Calculated properties

TiZr$_{2}$O$_{6}$ (Immm) (at 4 GPa) was studied in DFT (PBEsol) (remark: doubtful), where its mean electron mass equals 2.24 electron masses.
Within DFT (r2SCAN), a nanosheet of PbBr$_{2}$ is found to have a mean electron mass of 0.35 electron masses.